First-principles data

| Compound | Symmetry | System | experiment | Functional | Remark | Result |
|---|---|---|---|---|---|---|
| ordered Ga0.75Al0.25P0.25Sb0.75 | Cm | - | - | GGA-PBE | - | compression modulus 50 GPa |
| Ge3Si3N8 | P31c | - | - | SCAN | - | theoretical widest band gap in the vicinity of the Fermi level 4.029 eV; theoretical E_gap (HOMO-LUMO) 4.029 eV |
| ZrTiCN | R3m | neutral Ti vacancy, 28-atom cell, from the pure elements | - | TPSS | doubtful: it includes the strain energy of another functional's geometry | ΔEf 6.08 eV |
| Re2N | P63/mmc | - | Re2N (phase not stated): formation enthalpy = 4.1 kJ/mol (298 K) | GGA-PBE | - | enthalpy of formation 0.03 eV per atom |